Simulation summary

Formula & System & Functional & Remark & log10 of the unblocked reaction probability per gas-surface encounter at 300 °C (no blocking by the layer) \\
\hline
reaction Mo(C6H6)2* → Mo(cyclo[CCHCHCHCHCH])(C6H6)* + H* on Si-terminated tetragonal MoSi2(112) precovered with 4.8 I per nm² & in-plane cell area 1.65 nm² & harmonic transition-state theory on r²SCAN+rVV10//rev-vdW-DF2 & the same calculation in rev-vdW-DF2 missed its lab check on clean surfaces' barriers; the surface itself rearranges; the layer rearranges into a higher form than its reference, and a lower one may exist; any barrier to entering the layer is left out; only an estimate, as no saddle converged; may be too fast, as any rise to the separated fragments isn't counted & -2.3 \\
surface reaction TaCl$_{5}$* → TaCl$_{4}$* + Cl* over Si-terminated TaSi$_{2}$(10$\bar{1}$2) with a preadsorbed Cl density of 7.9 per nm² & in-plane cell area 1.53 nm² & harmonic transition-state theory on optB88-vdW//rev-vdW-DF2 & the same calculation in rev-vdW-DF2 missed its lab check on clean surfaces' barriers; the layer has a lower arrangement that the search missed; the saddle has no imaginary mode on a rigid slab; the surface itself rearranges; counts from the reactant's rearranged layer; the top may be too high, as its layer is in a higher form than the reactant's; may include a further rebuilding of the surface; may be too fast, as any rise to the separated fragments isn't counted & -16.3 \\
reaction Ru(dmbd)(CO)3* → Ru(dmbd)(CO)2* + CO* on Ru(10-15) precovered with 11.8 H per nm² & 1.69 nm² cell, dmbd: 2,3-dimethylbutadiene & harmonic transition-state theory on RPBE//rev-vdW-DF2 & may be too fast, as any rise to the separated fragments isn't counted & -13.5 \\
the reaction chd* → cyclo[CH2CHCHCHCHCH]* + H* on Mo(110) precovered with 2.7 CH2CHCH2 per nm² & 1.12 nm² cell, chd: 1,3-cyclohexadiene & harmonic transition-state theory on rev-vdW-DF2 & this method missed its lab check on clean surfaces' barriers; the layer rearranges into a higher form than its reference, and a lower one may exist; any barrier to entering the layer is left out; may be too fast, as any rise to the separated fragments isn't counted & 0.0 \\